{"compound": "Sc₃InS₆", "space_group": "C2/c", "system": "V_S⁰ defect, S-rich", "method": "DFT (r2SCAN)", "defect formation energy [eV]": 2.83}
{"compound": "RbCaSb (001)", "space_group": "P4/nmm", "method": "DFT (r2SCAN)", "surface energy [J/m2]": 0.16}
{"compound": "LaB₅C", "space_group": "P4mm", "method": "DFT (r2SCAN)", "net moment [μB/atom]": 0.00}
{"compound": "MgZr₃N₄", "space_group": "I4/mmm", "method": "DFT-PBEsol", "net moment [μB/atom]": 0.00}
{"compound": "Ta₅Mo₄Fe", "space_group": "R3̄m", "method": "DFT (r2SCAN)", "energy of formation [eV/atom]": -0.14}
{"compound": "Ba₇PdTa₁₆O₄₈", "space_group": "P31m", "method": "B3LYP", "theoretical band gap [eV]": 3.09}
{"compound": "L11 PtCu (011̄2)", "space_group": "R3̄m", "system": "slab: large", "method": "RPBE", "adsorption energy of H by RPBE [eV]": -0.48}
{"compound": "ZnInGaO₄ (112̄0)", "space_group": "R3m", "method": "HSE06, as a correction to r2SCAN+rVV10", "ionisation energy by HSE06 [eV]": 6.95, "electron affinity by HSE06 at the most stable face [eV]": 3.81}
{"compound": "spinel Ni₂GeO₄", "method": "r2SCANh", "theoretical least direct gap [eV]": 3.60, "theoretical band gap with spin-orbit coupling [eV]": 3.59, "density [g/cm³]": 6.11, "energy above competing phases [meV/atom]": -53}
{"compound": "chalcopyrite CuAlSe₂", "method": "the study of doping limits (r2SCAN, against HSE06's band edges)", "p-type doping limit above the valence-band top [eV]": -0.29, "n-type doping limit below the conduction-band bottom [eV]": 1.137}
{"compound": "Mg₄Zr", "space_group": "I4/mmm", "method": "DFT (r2SCAN)", "volume [Å³/atom]": 22.2}
{"compound": "ScTiN₂", "space_group": "C2/m", "system": "without spin polarization", "method": "DFT (r2SCAN)", "volume [Å³/atom]": 10.3}